Computed values

With r2SCAN, we obtain for Al substituting for Si at the tetragonal MoSi2(110)/Ti-terminated TiN(111) coincidence interface (solute at the most compressed of the Si sites, 0.71 nm² of interface per solute, matching 4:9 surface unit cells, rotated 0.1°, TiN at 0.9% and 0.6% strain) (remark: not checked against measurements; an idealized interface, with no sites tried inside the TiN) a segregation energy from substitutional solution in the MoSi2 bulk (negative when the solute is bound) of 0.32 eV.